First-principles data

When the rhodium nickel phosphide RhNiP (P4/nmm, #129) is calculated with TM, the enthalpy of formation is -0.7 eV/atom.
We ran MACE-MPA-0 (machine-learned potential) on Sc₅TiRu₈In₂ intermetallic (P2/m, #10) and found that its enthalpy of formation is -0.4 eV/atom.
When MoReS₃Se (P3m1, #156) is calculated with rev-vdW-DF2, the enthalpy of formation is -0.6 eV/atom.
We ran vdW-DF-C09 on InGa₃PBi₃ (Pmm2, #25) and found that its enthalpy of formation is 0.0 eV/atom.
When Pt2AuTe6 (P-31m) is calculated with PET-OMat-S (machine-learned potential), the enthalpy of formation is -0.3 eV/atom.
When Al6PSb5 (Pmmm) is calculated with DFT (r2SCAN) (remark: doubtful: it includes the strain energy of another functional's geometry), the enthalpy of formation is 0.3 eV/atom.
We ran DFT (r2SCAN) on AuCuPS₄ (I4̄, #82) (remark: doubtful: it includes the strain energy of another functional's geometry) and found that its enthalpy of formation is -0.2 eV/atom.
When the rubidium praseodymium cadmium selenide RbPrCdSe₃ (Cmcm, #63) is calculated with MACE-MPA-0 (machine-learned potential), the enthalpy of formation is -1.4 eV/atom.
When the cadmium indium bismuth oxide Cd₂InBiO₆ (R3, #146) is calculated with DFT (LDA) (remark: doubtful: it includes the strain energy of another functional's geometry), the enthalpy of formation is -1.4 eV/atom.
We ran PET-OMat-S (machine-learned potential) on CoAg₄Cu₃ intermetallic (Pm, #6) and found that its enthalpy of formation is 0.2 eV/atom.
We ran mBEEF on FeCo₄Pt intermetallic (P6/mmm, #191) (remark: doubtful: it includes the strain energy of another functional's geometry) and found that its enthalpy of formation is -0.1 eV/atom.
We ran SevenNet-l3i5 (machine-learned potential) on SrCu₂GeTe₄ (I4̄2m, #121) and found that its enthalpy of formation is -0.4 eV/atom.